DFT results

According to GGA-PBEsol, Br substituting for Se in Sn2S3Se (Imm2) (1 in 4) has a ΔE_sub of -0.48 eV.
At the r²SCAN level, platinum on a lattice site (Pt_Co) in face-centered cubic Co (1 in every 27 substituted) (remark: doubtful: it includes the strain energy of another functional's geometry) shows a ΔE_sub of 0.01 eV.
According to GGA-PBEsol, a substitutional bromine impurity at the sulfur site (Br_S) (site 3 of 5) in trigonal CdHg5S5Se (#156) (1 in every 15 substituted) has a ΔE_sub of -0.22 eV.
At the PBE+D3 level, a substitutional antimony impurity at the tellurium site (Sb_Te) in tetragonal Zn2SeTe (#115) (1 in every 8 substituted) (remark: doubtful: it includes the strain energy of another functional's geometry) shows a ΔE_sub of 1.60 eV.